Relaxed structures from a DFT study of the reaction O-Al(OiPr)2* + H2O → O-Al(OH)(OiPr)* + iPrOH (co-reactant's ligand exchange; following O-H* + Al(OiPr)3 → O-Al(OiPr)2* + iPrOH; the grafted Al is bonded to one O and two OH of the surface) on hydroxylated α-Al2O3(0001), with 15.3 bridging OH per nm²

They can include metastable forms and reference structures, such as a clean host or a free molecule. Learned potentials proposed many of the starting structures, and made any amorphous part.

A slab (Al50C3H28O86), relaxed in r2SCAN+rVV10 with the first 35 atoms held:
167
Lattice="12.5758 0 0 -6.2879 10.891 0 0 0 25" pbc="T T F"
Al 0.001 0 6
Al 8.085 1.556 6
Al 3.594 3.112 6
Al -0.897 4.668 6
Al 7.187 6.224 6
Al 2.696 7.78 6
Al -1.796 9.335 6
O 11.002 0.59 6.137
O 1.299 1.069 6.137
O 3.871 1.453 6.137
O 6.511 2.146 6.137
O 9.383 2.625 6.137
O -0.621 3.009 6.137
O 2.019 3.702 6.137
O 4.892 4.181 6.137
O 7.464 4.565 6.137
O -2.472 5.258 6.137
O 0.401 5.737 6.137
O 2.972 6.121 6.137
O 5.612 6.814 6.137
O -4.091 7.293 6.137
O -1.519 7.677 6.137
O 1.121 8.369 6.137
O 3.994 8.848 6.137
O 6.565 9.233 6.137
O -3.37 9.925 6.137
O -0.498 10.404 6.137
O 2.074 10.789 6.137
Al 5.391 1.038 7.002
Al 0.899 2.594 7.002
Al 8.984 4.149 7.002
Al 4.492 5.705 7.002
Al 0.001 7.261 7.002
Al -4.491 8.817 7.002
Al 3.594 10.373 7.002
Al 2.696 0.52 7.28
Al 10.781 2.076 7.282
Al 6.287 3.63 7.279
Al 1.797 5.185 7.281
Al -2.692 6.742 7.282
Al 5.39 8.3 7.279
Al 0.898 9.854 7.28
O 4.277 0.061 8.279
O 6.791 0.557 8.274
O 9.599 0.933 8.278
O -0.217 1.622 8.28
O 2.297 2.114 8.274
O 5.105 2.487 8.273
O 7.866 3.181 8.286
O 10.38 3.673 8.28
O 0.613 4.044 8.277
O 3.377 4.735 8.276
O 5.892 5.233 8.277
O 8.696 5.599 8.285
O -1.114 6.287 8.282
O 1.399 6.781 8.274
O 4.21 7.158 8.28
O 6.968 7.846 8.283
O -3.092 8.338 8.279
O -0.282 8.71 8.275
O 2.484 9.401 8.281
O 4.993 9.895 8.281
O -4.773 10.268 8.277
Al 8.087 1.551 9.15
Al 3.591 3.11 9.15
Al 7.185 6.226 9.146
Al 2.693 7.776 9.142
Al 0.004 0.005 9.151
Al -0.894 4.666 9.157
Al -1.789 9.33 9.153
Al 5.38 1.029 9.606
Al 0.898 2.599 9.615
Al 8.979 4.153 9.615
Al 4.48 5.707 9.607
Al 0.001 7.254 9.616
Al -4.485 8.824 9.607
Al 3.592 10.374 9.615
O 4.715 4.08 10.437
O 8.364 0.122 10.465
O 11.185 0.479 10.473
O 1.111 0.966 10.465
O 3.868 1.676 10.454
O 6.695 2.022 10.452
O 9.192 2.524 10.468
O -0.624 3.233 10.467
O 2.204 3.591 10.46
O 7.441 4.797 10.484
O -2.292 5.149 10.47
O 0.22 5.629 10.475
O 2.97 6.352 10.462
O 5.784 6.704 10.489
O 8.3 7.188 10.461
O -1.519 7.9 10.461
O 1.308 8.265 10.452
O 3.818 8.739 10.479
O 6.569 9.463 10.457
O -3.183 9.814 10.469
O -0.68 10.297 10.464
Al 6.267 3.593 11.337
Al 2.7 0.522 11.39
Al 10.778 2.079 11.393
Al 1.816 5.174 11.437
Al -2.684 6.745 11.39
Al 5.412 8.316 11.367
Al 0.906 9.855 11.391
Al 12.555 0.03 11.725
Al 8.059 1.589 11.728
Al 3.564 3.139 11.723
Al -0.915 4.691 11.728
Al 7.182 6.269 11.712
Al 2.657 7.782 11.695
Al -1.811 9.362 11.726
O 5.123 2.701 12.548
O 6.939 0.449 12.6
O 9.595 1.112 12.574
O -0.429 1.542 12.632
O 2.444 1.989 12.601
O 7.639 3.144 12.593
O -2.055 3.562 12.603
H 8.407 3.741 12.608
O 0.608 4.21 12.59
O 3.19 4.655 12.579
O 8.695 5.772 12.572
O -1.323 6.213 12.629
O 1.552 6.677 12.611
O 4.232 7.292 12.643
O 6.776 7.788 12.609
O -2.94 8.226 12.606
H 7.522 8.411 12.64
O -0.268 8.882 12.562
O 2.292 9.304 12.615
O 5.14 9.764 12.609
H 3.027 9.939 12.639
O -4.772 10.431 12.569
O -2.215 10.882 12.625
H 4.819 0.615 12.66
H 0.32 2.162 12.667
O 6.006 5.217 12.716
H -0.562 6.819 12.651
H 2.826 1.736 13.445
H -1.679 3.293 13.444
H 6.478 4.753 13.43
H -2.558 7.945 13.44
H 5.553 9.487 13.432
H 7.281 0.196 13.461
H 9.77 1.352 13.484
H 5.213 3.056 13.458
H 0.792 4.493 13.487
H 8.857 6.021 13.481
H 1.896 6.548 13.512
H 4.16 7.814 13.457
H -0.084 9.095 13.476
H -4.598 10.694 13.472
Al 4.303 5.506 13.604
O 5.025 4.279 14.735
O 3.393 6.492 14.79
H 4.291 1.756 15.139
H 3.343 6.178 15.692
C 4.479 3.774 15.926
H 3.385 3.937 15.938
H 5.806 2.081 15.98
C 4.729 2.272 15.997
H 4.312 1.838 16.909
C 5.089 4.479 17.132
H 4.934 5.558 17.075
H 6.167 4.3 17.151
H 4.66 4.116 18.069

A slab (Al50C3H28O86), relaxed in r2SCAN+rVV10 with the first 35 atoms held:
167
Lattice="12.5758 0 0 -6.2879 10.891 0 0 0 25" pbc="T T F"
Al 0.001 0 6
Al 8.085 1.556 6
Al 3.594 3.112 6
Al -0.897 4.668 6
Al 7.187 6.224 6
Al 2.696 7.78 6
Al -1.796 9.335 6
O 11.002 0.59 6.137
O 1.299 1.069 6.137
O 3.871 1.453 6.137
O 6.511 2.146 6.137
O 9.383 2.625 6.137
O -0.621 3.009 6.137
O 2.019 3.702 6.137
O 4.892 4.181 6.137
O 7.464 4.565 6.137
O -2.472 5.258 6.137
O 0.401 5.737 6.137
O 2.972 6.121 6.137
O 5.612 6.814 6.137
O -4.091 7.293 6.137
O -1.519 7.677 6.137
O 1.121 8.369 6.137
O 3.994 8.848 6.137
O 6.565 9.233 6.137
O -3.37 9.925 6.137
O -0.498 10.404 6.137
O 2.074 10.789 6.137
Al 5.391 1.038 7.002
Al 0.899 2.594 7.002
Al 8.984 4.149 7.002
Al 4.492 5.705 7.002
Al 0.001 7.261 7.002
Al -4.491 8.817 7.002
Al 3.594 10.373 7.002
Al 2.696 0.52 7.28
Al 10.78 2.076 7.282
Al 6.287 3.63 7.28
Al 1.796 5.185 7.281
Al -2.692 6.742 7.282
Al 5.39 8.3 7.279
Al 0.898 9.854 7.28
O 4.276 0.062 8.279
O 6.79 0.557 8.275
O 9.598 0.933 8.279
O -0.218 1.623 8.28
O 2.297 2.114 8.274
O 5.105 2.487 8.274
O 7.866 3.18 8.286
O 10.38 3.672 8.28
O 0.613 4.045 8.277
O 3.377 4.736 8.277
O 5.891 5.232 8.277
O 8.696 5.6 8.283
O -1.114 6.288 8.282
O 1.399 6.78 8.275
O 4.209 7.158 8.28
O 6.967 7.846 8.283
O -3.093 8.338 8.278
O -0.283 8.71 8.276
O 2.483 9.401 8.281
O 4.993 9.895 8.281
O -4.774 10.268 8.277
Al 7.185 6.225 9.144
Al 2.693 7.776 9.141
Al 0.004 0.005 9.151
Al 8.086 1.55 9.151
Al 3.591 3.109 9.151
Al -0.895 4.666 9.157
Al -1.79 9.33 9.153
Al 5.38 1.031 9.607
Al 0.898 2.599 9.616
Al 8.978 4.152 9.615
Al 4.479 5.706 9.608
Al 0 7.254 9.616
Al -4.485 8.824 9.607
Al 3.593 10.374 9.615
O 4.714 4.079 10.44
O 8.364 0.122 10.465
O 11.184 0.478 10.473
O 1.11 0.965 10.465
O 3.869 1.676 10.456
O 6.694 2.023 10.455
O 9.192 2.523 10.468
O -0.624 3.233 10.467
O 2.203 3.592 10.46
O 7.441 4.797 10.482
O -2.293 5.149 10.47
O 0.219 5.63 10.475
O 2.97 6.352 10.463
O 5.783 6.704 10.487
O 8.299 7.188 10.46
O -1.519 7.901 10.462
O 1.308 8.265 10.451
O 3.817 8.738 10.48
O 6.569 9.462 10.457
O -3.183 9.814 10.468
O -0.681 10.297 10.464
Al 6.267 3.597 11.342
Al 2.699 0.521 11.392
Al 10.778 2.079 11.393
Al 1.815 5.174 11.439
Al -2.685 6.745 11.39
Al 5.412 8.316 11.366
Al 0.906 9.856 11.389
Al 12.554 0.03 11.725
Al 8.058 1.589 11.729
Al 3.563 3.138 11.725
Al -0.916 4.691 11.727
Al 7.181 6.268 11.71
Al 2.654 7.782 11.693
Al -1.811 9.362 11.726
O 6.943 0.447 12.604
O 9.596 1.111 12.572
O -0.431 1.542 12.633
O 2.437 1.989 12.593
O 5.119 2.699 12.557
O 7.639 3.143 12.595
O -2.057 3.563 12.602
H 8.405 3.742 12.612
O 0.605 4.213 12.595
O 3.19 4.653 12.582
O 8.694 5.771 12.571
O -1.324 6.213 12.628
O 1.551 6.677 12.611
H -0.564 6.82 12.65
O 4.231 7.293 12.646
O 6.774 7.785 12.609
O -2.942 8.226 12.604
H 7.521 8.408 12.64
O -0.268 8.883 12.561
O 2.293 9.304 12.615
O 5.141 9.763 12.609
H 3.029 9.938 12.635
O -4.774 10.431 12.57
O -2.218 10.88 12.627
H 4.813 0.616 12.665
H 0.319 2.161 12.668
O 6.001 5.212 12.699
H 2.8 1.754 13.45
H -1.685 3.296 13.446
H 6.46 4.766 13.433
H -2.565 7.948 13.442
H 5.556 9.487 13.431
H 7.301 0.183 13.454
H 9.78 1.342 13.482
H 5.221 3.044 13.466
H 0.777 4.517 13.487
H 8.856 6.015 13.482
H 1.896 6.552 13.513
H 4.153 7.823 13.456
H -0.081 9.092 13.476
H -4.598 10.696 13.473
Al 4.296 5.517 13.603
O 5.061 4.336 14.751
O 3.362 6.491 14.783
H 2.68 3.298 15.224
H 3.861 1.97 15.298
H 3.31 6.182 15.686
C 3.485 2.859 15.819
C 4.623 3.861 15.994
H 6.191 2.399 16.143
H 4.25 4.698 16.612
C 5.799 3.235 16.729
H 3.078 2.538 16.781
H 6.598 3.967 16.854
H 5.505 2.865 17.714

A slab (Al50C3H28O86), relaxed in r2SCAN+rVV10 with the first 35 atoms held:
167
Lattice="12.5758 0 0 -6.2879 10.891 0 0 0 25" pbc="T T F"
Al 0.001 0 6
Al 8.085 1.556 6
Al 3.594 3.112 6
Al -0.897 4.668 6
Al 7.187 6.224 6
Al 2.696 7.78 6
Al -1.796 9.335 6
O 11.002 0.59 6.137
O 1.299 1.069 6.137
O 3.871 1.453 6.137
O 6.511 2.146 6.137
O 9.383 2.625 6.137
O -0.621 3.009 6.137
O 2.019 3.702 6.137
O 4.892 4.181 6.137
O 7.464 4.565 6.137
O -2.472 5.258 6.137
O 0.401 5.737 6.137
O 2.972 6.121 6.137
O 5.612 6.814 6.137
O -4.091 7.293 6.137
O -1.519 7.677 6.137
O 1.121 8.369 6.137
O 3.994 8.848 6.137
O 6.565 9.233 6.137
O -3.37 9.925 6.137
O -0.498 10.404 6.137
O 2.074 10.788 6.137
Al 5.39 1.038 7.002
Al 0.899 2.594 7.002
Al 8.984 4.149 7.002
Al 4.492 5.705 7.002
Al 0.001 7.261 7.002
Al -4.49 8.817 7.002
Al 3.594 10.373 7.002
Al 2.696 0.52 7.28
Al 10.781 2.076 7.283
Al 6.287 3.63 7.28
Al 1.797 5.186 7.281
Al -2.692 6.742 7.282
Al 5.39 8.3 7.279
Al 0.898 9.854 7.28
O 4.277 0.062 8.279
O 6.79 0.557 8.275
O 9.599 0.933 8.279
O -0.217 1.623 8.28
O 2.297 2.115 8.275
O 5.105 2.488 8.273
O 7.866 3.181 8.286
O 10.38 3.672 8.281
O 0.613 4.045 8.277
O 3.377 4.735 8.277
O 5.892 5.233 8.277
O 8.696 5.599 8.284
O -1.114 6.288 8.282
O 1.399 6.781 8.275
O 4.209 7.158 8.28
O 6.968 7.846 8.283
O -3.092 8.338 8.279
O -0.282 8.71 8.276
O 2.484 9.401 8.282
O 4.993 9.895 8.282
O -4.773 10.268 8.278
Al 7.185 6.226 9.145
Al 2.693 7.776 9.142
Al 0.004 0.005 9.151
Al 8.086 1.551 9.151
Al 3.592 3.11 9.151
Al -0.894 4.667 9.157
Al -1.789 9.33 9.154
Al 5.381 1.03 9.607
Al 0.898 2.599 9.616
Al 8.979 4.153 9.615
Al 4.48 5.706 9.607
Al 0.001 7.254 9.617
Al -4.484 8.825 9.608
Al 3.592 10.374 9.615
O 4.715 4.079 10.439
O 8.364 0.123 10.465
O 11.185 0.479 10.473
O 1.111 0.965 10.464
O 3.869 1.676 10.456
O 6.695 2.024 10.455
O 9.192 2.524 10.468
O -0.623 3.233 10.468
O 2.204 3.592 10.461
O 7.442 4.797 10.482
O -2.292 5.149 10.47
O 0.22 5.629 10.475
O 2.97 6.352 10.463
O 5.784 6.705 10.486
O 8.3 7.188 10.46
O -1.519 7.9 10.462
O 1.308 8.265 10.452
O 3.818 8.738 10.48
O 6.57 9.463 10.457
O -3.183 9.814 10.469
O -0.68 10.297 10.465
Al 6.267 3.597 11.341
Al 2.7 0.521 11.391
Al 10.778 2.079 11.394
Al 1.817 5.174 11.439
Al -2.684 6.745 11.39
Al 5.412 8.316 11.366
Al 0.906 9.855 11.391
Al 12.555 0.03 11.725
Al 8.058 1.59 11.728
Al 3.563 3.138 11.725
Al -0.915 4.691 11.728
Al 7.182 6.268 11.709
Al 2.656 7.782 11.694
Al -1.811 9.362 11.727
O 6.941 0.448 12.603
O 9.595 1.112 12.575
O -0.429 1.542 12.633
O 2.44 1.988 12.595
O 5.121 2.699 12.555
O 7.639 3.143 12.595
O -2.055 3.562 12.604
H 8.405 3.742 12.612
O 0.606 4.213 12.595
O 3.191 4.653 12.583
O 8.694 5.771 12.571
O -1.323 6.213 12.629
O 1.552 6.677 12.612
O 4.232 7.293 12.645
O 6.775 7.785 12.609
O -2.941 8.226 12.605
H 7.522 8.409 12.642
O -0.268 8.882 12.562
O 2.293 9.305 12.615
O 5.141 9.763 12.609
H 3.028 9.939 12.638
O -4.773 10.43 12.57
O -2.216 10.881 12.627
H 4.816 0.615 12.663
H 0.321 2.161 12.669
O 6.002 5.213 12.698
H -0.563 6.821 12.651
H 2.811 1.747 13.447
H -1.679 3.293 13.445
H 6.464 4.764 13.429
H -2.561 7.946 13.441
H 5.555 9.487 13.431
H 7.293 0.188 13.458
H 9.77 1.352 13.484
H 5.223 3.044 13.465
H 0.78 4.515 13.487
H 8.854 6.02 13.481
H 1.896 6.55 13.513
H 4.157 7.82 13.457
H -0.083 9.093 13.476
H -4.6 10.7 13.472
Al 4.3 5.514 13.603
O 5.067 4.328 14.746
O 3.376 6.491 14.788
H 2.712 3.232 15.245
H 3.932 1.937 15.3
H 3.333 6.181 15.691
C 3.536 2.813 15.828
C 4.647 3.848 15.993
H 6.262 2.437 16.14
H 4.252 4.678 16.608
C 5.844 3.26 16.726
H 3.15 2.479 16.794
H 6.618 4.018 16.85
H 5.565 2.88 17.711

A slab (Al50C3H28O86), relaxed in r2SCAN+rVV10 with the first 35 atoms held:
167
Lattice="12.5758 0 0 -6.2879 10.891 0 0 0 25" pbc="T T F"
Al 0.001 0 6
Al 8.085 1.556 6
Al 3.594 3.112 6
Al -0.897 4.668 6
Al 7.187 6.224 6
Al 2.696 7.78 6
Al -1.796 9.335 6
O 11.002 0.59 6.137
O 1.299 1.069 6.137
O 3.871 1.453 6.137
O 6.511 2.146 6.137
O 9.383 2.625 6.137
O -0.621 3.009 6.137
O 2.019 3.702 6.137
O 4.892 4.181 6.137
O 7.464 4.565 6.137
O -2.472 5.258 6.137
O 0.401 5.737 6.137
O 2.972 6.121 6.137
O 5.612 6.814 6.137
O -4.091 7.293 6.137
O -1.519 7.677 6.137
O 1.121 8.369 6.137
O 3.994 8.848 6.137
O 6.565 9.233 6.137
O -3.37 9.925 6.137
O -0.498 10.404 6.137
O 2.074 10.789 6.137
Al 5.391 1.038 7.002
Al 0.899 2.594 7.002
Al 8.984 4.149 7.002
Al 4.492 5.705 7.002
Al 0.001 7.261 7.002
Al -4.491 8.817 7.002
Al 3.594 10.373 7.002
Al 2.696 0.52 7.28
Al 10.78 2.076 7.282
Al 6.287 3.63 7.281
Al 1.796 5.185 7.281
Al -2.692 6.742 7.281
Al 5.39 8.3 7.279
Al 0.898 9.854 7.281
O 4.276 0.063 8.28
O 6.79 0.557 8.276
O 9.598 0.933 8.28
O -0.218 1.622 8.281
O 2.297 2.113 8.275
O 5.105 2.487 8.275
O 7.866 3.18 8.286
O 10.38 3.672 8.28
O 0.612 4.043 8.277
O 3.377 4.735 8.278
O 5.891 5.232 8.277
O 8.696 5.6 8.282
O -1.115 6.288 8.281
O 1.399 6.78 8.275
O 4.209 7.159 8.279
O 6.968 7.846 8.282
O -3.092 8.338 8.278
O -0.283 8.711 8.275
O 2.484 9.401 8.282
O 4.993 9.894 8.282
O -4.773 10.268 8.277
Al 7.186 6.224 9.142
Al 2.693 7.775 9.14
Al 0.004 0.004 9.15
Al 8.086 1.552 9.152
Al 3.591 3.109 9.153
Al -0.895 4.666 9.157
Al -1.789 9.331 9.153
Al 5.381 1.033 9.609
Al 0.897 2.599 9.616
Al 8.978 4.152 9.615
Al 4.479 5.703 9.608
Al -0.001 7.254 9.615
Al -4.483 8.823 9.606
Al 3.591 10.374 9.615
O 4.713 4.075 10.442
O 1.307 8.27 10.447
O 8.363 0.121 10.468
O 11.184 0.476 10.475
O 1.111 0.965 10.466
O 3.87 1.677 10.462
O 6.691 2.027 10.461
O 9.191 2.522 10.468
O -0.626 3.231 10.467
O 2.202 3.589 10.46
O 7.444 4.797 10.477
O -2.294 5.147 10.47
O 0.215 5.626 10.469
O 2.972 6.353 10.461
O 5.783 6.706 10.481
O 8.299 7.189 10.461
O -1.519 7.9 10.462
O 3.817 8.738 10.485
O 6.571 9.463 10.456
O -3.184 9.814 10.469
O -0.682 10.298 10.464
Al 2.7 0.521 11.392
Al 10.776 2.078 11.394
Al 6.266 3.607 11.357
Al 1.809 5.175 11.434
Al -2.685 6.743 11.391
Al 5.418 8.315 11.355
Al 0.902 9.856 11.39
Al 12.554 0.03 11.724
Al 8.056 1.591 11.729
Al 3.561 3.141 11.728
Al -0.916 4.688 11.729
Al 7.18 6.263 11.705
Al 2.646 7.778 11.691
Al -1.813 9.359 11.726
O 6.939 0.447 12.602
O 9.594 1.107 12.575
O -0.432 1.54 12.634
O 2.444 1.987 12.605
O 5.113 2.704 12.576
O 7.639 3.139 12.599
O 10.518 3.559 12.604
H 8.401 3.743 12.622
O 0.606 4.208 12.592
O 3.185 4.657 12.572
O 8.692 5.769 12.571
O -1.324 6.211 12.627
O 1.534 6.677 12.588
H -0.556 6.809 12.649
O 6.772 7.78 12.609
O -2.94 8.223 12.608
H 7.522 8.399 12.641
O -0.269 8.885 12.562
O 2.294 9.301 12.623
O 5.146 9.757 12.613
H 3.023 9.944 12.632
O -4.774 10.429 12.57
O -2.218 10.877 12.627
H 4.816 0.609 12.663
H 0.315 2.162 12.672
O 5.989 5.201 12.665
O 4.23 7.296 12.664
H 2.833 1.735 13.446
H -1.682 3.295 13.447
H 6.435 4.805 13.434
H -2.552 7.941 13.439
H 4.171 7.896 13.42
H 5.581 9.484 13.427
H 7.283 0.195 13.461
H 9.769 1.354 13.483
H 5.229 3.023 13.486
H 0.804 4.496 13.484
H 8.849 6.017 13.482
H 1.864 6.55 13.503
H -0.09 9.097 13.477
H -4.601 10.698 13.472
Al 4.247 5.542 13.611
O 5.109 4.515 14.801
O 3.086 6.323 14.75
H 3.734 8.914 15.186
H 5.159 7.868 15.463
H 4.7 4.422 15.661
H 1.427 8.077 15.811
C 4.183 8.171 15.857
C 3.255 6.962 15.983
C 1.891 7.378 16.514
H 1.242 6.506 16.606
H 3.712 6.266 16.71
H 4.353 8.653 16.822
H 1.967 7.862 17.49
